r2SCAN+U predicts that monoclinic KMn(HCO2)3 in C2/c has a V/N of 12 Å3/atom. DFT-r2SCAN predicts that rhombohedral LaAcH6 in R-3m has a V/N of 12 Å3/atom.